Calculated properties

When the barium strontium zirconium oxide BaSrZr2O6 (space group I-42m) is calculated with rigid-ion Morse (force field), the B0 is 158 GPa. We ran PET-OMAD-S (machine-learned potential) on the (11-20) surface of AuGaSeTe (space group R3m) (6.4 Å film) and found that its surface energy γ is 0.15 J/m². We ran DFT (PBEsol) on intermetallic NbWMo (space group P3m1) and found that its unit cell dimension a is 4.488 Å, its c is 2.763 Å, its ρ is 12.84 g cm⁻³, its average nearest-neighbor distance ⟨dNN⟩ is 2.743 Å and its closest atom–atom distance is 2.742 Å. When the beryllium cadmium zinc selenide Be2CdZnSe4 (space group Cm) is calculated with PET-OMat-S (machine-learned potential), the Hill shear modulus is 31.74 GPa, the E_Hill is 80.85 GPa and the maximum zone-centre phonon frequency ω_max of the modelled cell is 501.7 cm-1. When a neutral N vacancy (site 3 of 3) in yttrium scandium nitride YSc5N6 (space group P-3m1) (36-atom supercell, elemental reference states) is calculated with DFT (PBEsol), the energy of formation is 3.24 eV. We ran DFT (PBEsol) on a neutral Nb vacancy in niobium tungsten carbide NbWC2 (space group P-6m2) (32-atom supercell, elemental reference states) and found that its energy of formation is 4.42 eV. When a Zr atom occupying a Ti lattice site in hafnium titanium chloride HfTiCl8 (space group P2) (1 out of 4) is calculated with r2SCAN+rVV10 (remark: doubtful: it includes the strain energy of another functional's geometry), the ΔE_sub is -1.31 eV. We ran DFT (PBEsol) on Sn2SiGe3(11-20) surface (space group P3m1) (slab thickness 6.3 Å, H-passivated) and found that its calculated band gap is 1.13 eV. When a Ca atom occupying an Y lattice site (site 1 of 2) in yttrium scandium indium nitride YScInN3 (space group P3m1) (1 out of 6) is calculated with DFT (PBEsol), the unit cell dimension a is 3.319 Å, the c is 15.89 Å, the ⟨dNN⟩ (dopant site, 6-fold coordination) is 2.404 Å and the change in average atomic volume is -0.070 %. When the calcium magnesium chloride Ca3MgCl8 (space group C2/m) is calculated with PET-MAD-S 1.6+D3(BJ) (machine-learned potential), the B0 is 20 GPa. We ran HSE06@PBE on a (100)-oriented surface of gallium aluminum phosphide GaAl4P5 (space group I-4) (t_film = 17.3 Å) and found that its IP is 5.98 eV. We ran rVV10 on a neutral S vacancy in MnSbS3 (space group R-3) (30-atom supercell, elemental reference states) and found that its energy of formation is 1.02 eV.